First-principles data

According to DD-PBE0 on HSE06 geometries, C on O's site next to S on O's site in monoclinic HfO2 in P21/c (charge -1, spin 1/2, on the O site with 4 Hf at a mean 2.20 Å and the O site with 3 Hf at a mean 2.08 Å, about C1 symmetry, nucleus: S with 4 Hf at 2.37 to 3.02 Å, 1 C at 2.39 Å and 1 O at 2.70 Å, part of the defect, 2.39 Å from the atom with the most spin) (remark: this charge is never the stable one; the sign means little, as η is near 1) has an e²Qq/h of ³³S of 12.2 MHz.
According to DFT-HSE06, the As–S complex (AsSi–SO) in low quartz (silica) (charge 0, spin 1/2, about C1 symmetry, nucleus: S with 1 Si at 2.07 Å and 1 As at 2.34 Å, part of the defect and with the most spin) has an e²Qq/h of ³³S of 27.9 MHz, an asymmetry parameter η of 0.56, a net spin within the atom's Voronoi cell of 0.438 electrons, a s-projected spin magnetization within the atom's PAW sphere of 0.010 electrons, a p-orbital spin population in the atom's PAW sphere of 0.293 electrons and a d-orbital spin population in the atom's PAW sphere of 0.001 electrons.